First-principles data

PBEsol predicts that the (100) surface of WRh2Cu (I4/mmm) (3.9 Å film) has a theoretical VBM–CBM gap of 0.00 eV.
r2SCAN+rVV10 gives PtNi5Al6 (Cmmm) a theoretical VBM–CBM gap of 0.00 eV.
r²SCAN predicts that the point defect P_S in SZr3 (Cmcm, #63) (1 in every 6 substituted) has a unit cell dimension a of 3.646 Å, a lattice constant b of 10.22 Å, a unit-cell edge length c of 8.440 Å, a mean dopant-site bond length (CN = 9) of 2.769 Å and a volumetric strain based on volume per atom of 0.446 %.
OFR2 gives a (101) slab of Ge2Ru2Sr (I4/mmm, #139) (7.9 Å slab) (remark: doubtful: it includes the strain energy of another functional's geometry) a surface energy per unit area of 1.68 J/m2.